{"formula": "tetragonal TiZnGa2", "sg": "P4_2/mmc", "xc": "r2SCAN", "formation energy from the elements [eV per atom]": -0.41}
{"formula": "tetragonal Ni3Cu2", "sg": "I4/mmm", "xc": "r2SCAN", "formation energy from the elements [eV per atom]": 0.01}
{"formula": "tetragonal GaZr2AsS2", "sg": "P-4m2", "xc": "r2SCAN", "formation energy from the elements [eV per atom]": -1.39}
{"formula": "tetragonal TcSn15Ge32Si16", "sg": "P-4", "xc": "r2SCAN", "formation energy from the elements [eV per atom]": 0.07}
{"formula": "monoclinic Ti5OsSi12O36", "sg": "C2", "xc": "r²SCANh", "formation energy from the elements [eV per atom]": -2.98}
{"formula": "rhombohedral Sc4Ti3WN8", "sg": "R-3m", "xc": "r2SCAN", "formation energy from the elements [eV per atom]": -1.86}
{"formula": "tetragonal La2SnO2", "sg": "I4/mmm", "xc": "r2SCAN", "formation energy from the elements [eV per atom]": -2.74}
{"formula": "triclinic ordered LiSr2Mg0.5Zn1.5GaN4", "sg": "P1", "xc": "r2SCAN", "formation energy from the elements [eV per atom]": -0.65}
{"formula": "TaRe", "sg": "Pm-3m", "xc": "r2SCAN", "formation energy from the elements [eV per atom]": -0.51}
{"formula": "cubic RbWO3", "sg": "Fd-3m", "xc": "r²SCAN+rVV10", "formation energy from the elements [eV per atom]": -2.18}
{"formula": "BeSe", "sg": "P42/mnm", "xc": "r²SCAN+rVV10", "formation energy from the elements [eV per atom]": -0.88}
{"formula": "tetragonal Ni3Be", "sg": "I4/mmm", "xc": "r2SCAN", "formation energy from the elements [eV per atom]": -0.14}
{"formula": "tetragonal Y3PON4", "sg": "I4/mcm", "xc": "r2SCAN", "formation energy from the elements [eV per atom]": -2.04}
{"formula": "triclinic CuIn11W12O48", "sg": "P1", "xc": "HSE06", "formation energy from the elements [eV per atom]": -1.82}
{"formula": "monoclinic Hf3TiGe7TcF32", "sg": "Cm", "xc": "optB88-vdW", "formation energy from the elements [eV per atom]": -2.88}
{"formula": "orthorhombic K2C3O3N3H", "sg": "Cmcm", "xc": "r2SCAN", "formation energy from the elements [eV per atom]": -1.02}
{"formula": "cubic Li2Cu3F8", "sg": "P4_332", "xc": "r²SCAN+U", "formation energy from the elements [eV per atom]": -2.21}
{"formula": "tetragonal Ca3Ir8Ge4As4", "sg": "P4/mmm", "xc": "PBEsol", "formation energy from the elements [eV per atom]": -0.51}
{"formula": "monoclinic Sr2Sc2O5", "sg": "C2/m", "xc": "r2SCAN", "formation energy from the elements [eV per atom]": -3.42}
{"formula": "HfN2", "sg": "R-3m", "case": "no spin", "xc": "r2SCAN", "formation energy from the elements [eV per atom]": -0.90}
{"formula": "rhombohedral HoZnPO", "sg": "R-3m", "xc": "r²SCAN+rVV10", "formation energy from the elements [eV per atom]": -2.15}
{"formula": "orthorhombic Ni8Cu3ZnGa2Ge5", "sg": "Amm2", "xc": "r2SCAN", "formation energy from the elements [eV per atom]": -0.19}
{"formula": "rhombohedral YSI", "sg": "R3m", "xc": "HSE06+D3", "formation energy from the elements [eV per atom]": -2.00}
{"formula": "orthorhombic CdSe2", "sg": "Pbca", "xc": "r²SCANh", "formation energy from the elements [eV per atom]": -0.47}
{"formula": "Zr8C2O", "sg": "C2/m", "xc": "r2SCAN", "formation energy from the elements [eV per atom]": -0.90}
{"formula": "monoclinic MoIr2", "sg": "C2/c", "xc": "r2SCAN", "formation energy from the elements [eV per atom]": -0.36}
{"formula": "tetragonal Ag2ZnGeSe4", "sg": "I-42m", "xc": "HSE06", "formation energy from the elements [eV per atom]": -0.41}
{"formula": "tetragonal LaTiGe", "sg": "P4/nmm", "xc": "r2SCAN", "formation energy from the elements [eV per atom]": -0.73}
{"formula": "Ca2Pd6B", "sg": "Fm-3m", "xc": "PBEsol", "formation energy from the elements [eV per atom]": -0.68}
{"formula": "Sc18Hf4Zn41", "sg": "P3", "xc": "r2SCAN", "formation energy from the elements [eV per atom]": -0.36}
{"formula": "Hf2TiWC4", "sg": "P2/m", "xc": "r2SCAN", "formation energy from the elements [eV per atom]": -0.78}
{"formula": "tetragonal Y3Si6N11", "sg": "P4bm", "xc": "r2SCAN", "formation energy from the elements [eV per atom]": -1.53}